We ran r²SCAN on ScV6Ga6 [Immm] and found that its mean Bader charge on scandium atoms is 1.53 e, its mean Bader charge on vanadium atoms is 0.52 e and its mean Bader charge on gallium atoms is -0.78 e.
We ran r2SCAN+rVV10 on ZrAg3CsSe4 [P-43m] and found that its mean Bader charge on cesium atoms is 0.81 e, its mean Bader charge on silver atoms is 0.29 e, its mean Bader charge on zirconium atoms is 1.88 e and its mean Bader charge on selenium atoms is -0.89 e.
We ran r²SCAN on MgP6N12H4 [Cmce] and found that its mean Bader charge on magnesium atoms is 1.76 e, its mean Bader charge on phosphorus atoms is 3.66 e, its mean Bader charge on nitrogen atoms is -2.13 e and its mean Bader charge on hydrogen atoms is 0.46 e.
When In5La3 [Cmcm] is calculated with r²SCAN, the mean Bader charge on lanthanum atoms is 1.33 e and the mean Bader charge on indium atoms is -0.80 e.
We ran r²SCAN on W2Ta4Ti5 [P-1] and found that its mean Bader charge on titanium atoms is 0.72 e, its mean Bader charge on tantalum atoms is -0.26 e and its mean Bader charge on tungsten atoms is -1.28 e.
When Nb3WMn8 [P3m1] is calculated with r²SCAN, the mean Bader charge on niobium atoms is 0.71 e, the mean Bader charge on tungsten atoms is -0.38 e and the mean Bader charge on manganese atoms is -0.22 e.
We ran r²SCAN on AcPtAl2Ge [I4mm] and found that its mean Bader charge on actinium atoms is 1.67 e, its mean Bader charge on platinum atoms is -3.24 e, its mean Bader charge on aluminum atoms is 1.56 e and its mean Bader charge on germanium atoms is -1.56 e.
When CsKAu2Te2 [P-3m1] is calculated with r2SCAN+rVV10, the mean Bader charge on cesium atoms is 0.76 e, the mean Bader charge on potassium atoms is 0.80 e, the mean Bader charge on gold atoms is -0.43 e and the mean Bader charge on tellurium atoms is -0.36 e.
We ran r2SCAN+rVV10 on C16H22ORu [P-1] and found that its mean Bader charge on ruthenium atoms is 0.80 e, its mean Bader charge on hydrogen atoms is 0.02 e, its mean Bader charge on carbon atoms is 0.00 e and its mean Bader charge on oxygen atoms is -1.22 e.
When Mn2H2I7 [P1] is calculated with r2SCAN+U+rVV10, the mean Bader charge on manganese atoms is 1.21 e, the mean Bader charge on hydrogen atoms is -0.01 e and the mean Bader charge on iodine atoms is -0.34 e.
We ran r2SCAN+rVV10 on ZnF2·2H2O [C2/m] and found that its mean Bader charge on zinc atoms is 1.50 e, its mean Bader charge on oxygen atoms is -1.27 e, its mean Bader charge on hydrogen atoms is 0.65 e and its mean Bader charge on fluorine atoms is -0.79 e.
We ran r2SCAN+rVV10 on GaBa2LiS4 [P21/m] and found that its mean Bader charge on lithium atoms is 0.88 e, its mean Bader charge on barium atoms is 1.50 e, its mean Bader charge on gallium atoms is 1.30 e and its mean Bader charge on sulfur atoms is -1.30 e.
We ran r2SCAN+rVV10 on Sb3AsTe3 [R-3m] and found that its mean Bader charge on antimony atoms is 0.50 e, its mean Bader charge on arsenic atoms is -0.31 e and its mean Bader charge on tellurium atoms is -0.39 e.
We ran r2SCAN+rVV10 on BiInS2 [P21/m] and found that its mean Bader charge on bismuth atoms is 0.51 e, its mean Bader charge on indium atoms is 1.43 e and its mean Bader charge on sulfur atoms is -0.97 e.
We ran r2SCAN+rVV10 on Hf2LiK3Te6 [C2/m] and found that its mean Bader charge on potassium atoms is 0.78 e, its mean Bader charge on lithium atoms is 0.90 e, its mean Bader charge on hafnium atoms is 1.91 e and its mean Bader charge on tellurium atoms is -1.18 e.
When Hf4Co4Ge7 [I4/mmm] is calculated with r²SCAN, the mean Bader charge on hafnium atoms is 1.44 e, the mean Bader charge on cobalt atoms is -0.30 e and the mean Bader charge on germanium atoms is -0.65 e.
We ran r²SCAN on Zr2MoGe6 [C222] and found that its mean Bader charge on zirconium atoms is 1.39 e, its mean Bader charge on molybdenum atoms is 0.40 e and its mean Bader charge on germanium atoms is -0.53 e.
We ran r²SCAN on Cr2GdCsO8 [P-3m1] and found that its mean Bader charge on cesium atoms is 0.93 e, its mean Bader charge on gadolinium atoms is 2.28 e, its mean Bader charge on chromium atoms is 2.21 e and its mean Bader charge on oxygen atoms is -0.95 e.
We ran r2SCAN+rVV10 on LiBaPuTe3 [Cmcm] and found that its mean Bader charge on lithium atoms is 0.87 e, its mean Bader charge on barium atoms is 1.43 e, its mean Bader charge on plutonium atoms is 1.59 e and its mean Bader charge on tellurium atoms is -1.30 e.
We ran r²SCAN on In3CuLa12 [P4/mmm] and found that its mean Bader charge on lanthanum atoms is 0.55 e, its mean Bader charge on copper atoms is -1.39 e and its mean Bader charge on indium atoms is -1.72 e.
We ran r²SCAN on SrTm2S4 [Pnma] and found that its mean Bader charge on strontium atoms is 1.56 e, its mean Bader charge on thulium atoms is 1.99 e and its mean Bader charge on sulfur atoms is -1.39 e.
When InPrK2I6 [R3] is calculated with r2SCAN+rVV10, the mean Bader charge on potassium atoms is 0.84 e, the mean Bader charge on praseodymium atoms is 1.92 e, the mean Bader charge on indium atoms is 0.66 e and the mean Bader charge on iodine atoms is -0.71 e.
When PbTl4Te3 [I4/mcm] is calculated with r2SCAN+rVV10, the mean Bader charge on thallium atoms is 0.38 e, the mean Bader charge on lead atoms is 0.73 e and the mean Bader charge on tellurium atoms is -0.76 e.
We ran r²SCAN on WSr3N3 [Cmcm] and found that its mean Bader charge on strontium atoms is 1.37 e, its mean Bader charge on tungsten atoms is 1.08 e and its mean Bader charge on nitrogen atoms is -1.73 e.
When CaSO4 [P6422] is calculated with r²SCAN, the mean Bader charge on calcium atoms is 1.70 e, the mean Bader charge on sulfur atoms is 4.10 e and the mean Bader charge on oxygen atoms is -1.45 e.
When ZrRhTe2 [P21/c] is calculated with r2SCAN+rVV10, the mean Bader charge on rhodium atoms is -0.71 e, the mean Bader charge on zirconium atoms is 1.64 e and the mean Bader charge on tellurium atoms is -0.47 e.
We ran r²SCAN on Al9Ir3Sr2 [Cmcm] and found that its mean Bader charge on strontium atoms is 1.26 e, its mean Bader charge on iridium atoms is -4.78 e and its mean Bader charge on aluminum atoms is 1.31 e.
We ran r²SCAN on WV2 [P-3m1] and found that its mean Bader charge on vanadium atoms is 0.55 e and its mean Bader charge on tungsten atoms is -1.11 e.
We ran r2SCAN+rVV10 on Sn3Na2Te6 [C2/m] and found that its mean Bader charge on sodium atoms is 0.83 e, its mean Bader charge on tin atoms is 0.86 e and its mean Bader charge on tellurium atoms is -0.71 e.
We ran r²SCAN on Pd9Sc5Si7 [P-6] and found that its mean Bader charge on scandium atoms is 1.62 e, its mean Bader charge on palladium atoms is -0.91 e and its mean Bader charge on silicon atoms is 0.01 e.
We ran r²SCAN on TiCo4Si2 [P42/mnm] and found that its mean Bader charge on titanium atoms is 1.47 e, its mean Bader charge on cobalt atoms is -0.27 e and its mean Bader charge on silicon atoms is -0.19 e.
We ran r²SCAN on OsCeGe3 [I4mm] and found that its mean Bader charge on cerium atoms is 1.57 e, its mean Bader charge on osmium atoms is -1.04 e and its mean Bader charge on germanium atoms is -0.18 e.